Computed values

DFT (r2SCAN) gives a neutral Fe vacancy in FeCo2NiPt2 (Cmmm) (Fe-rich) an energy of formation of 2.08 eV.